Compound, Method, Remark, Theoretical band-gap energy [eV], Highest occupied level relative to the bulk VBM [eV], Lowest unoccupied level measured from the bulk CBM [eV]
Σ25 (430)[001] symmetric tilt grain boundary in diamond-cubic C, HSE06 hybrid DFT, "from thin grains and few k-points, so it can be tenths of an eV off", 4.35, 0.05, -0.96